Computed values

Calculations on carbon incorporated on the oxygen sublattice in wurtzite zinc oxide (P63mc, #186) (total spin moment of 0 μB in the +6 charge state and 1 μB in the +5 charge state, with a metastable structure in the +6 charge state) with r²SCAN (remark: one charge is never the lowest (negative U); an unsure charge correction; one vibration describes it poorly; one charge would lose its carrier to a band; such values missed their lab check) yield a mean number of phonons emitted (Huang–Rhys factor) on relaxing in charge state +6 from the charge +5 geometry of 75, a 1D effective phonon energy ħΩ, charge +6, +6/+5 CCD of 16 meV and a 1D effective phonon energy ħΩ, charge +5, +6/+5 CCD of 14 meV.
Calculations on an O atom (in HO2Ru; bonded to Ru) of reacted RuO4 (split into HORu (with H from the slab, on C) and 3 × O (on Si)) on Si(111), with one CH3 on each top Si atom (coverage 0.87 per nm²) with r2SCAN ΔSCF on r2SCAN+rVV10 geometries (remark: not checked against measurements; other products may be lower; less sure, as electrons probably drifted into a level that the hole pulls down) yield an O 1s core-electron binding energy shift (ΔCEBE) relative to O bound to Ru in an isolated RuO4 molecule of -5.65 eV and a final-state contribution to the O 1s core-level shift relative to O bonded to Ru in gas-phase RuO4 of -2.46 eV.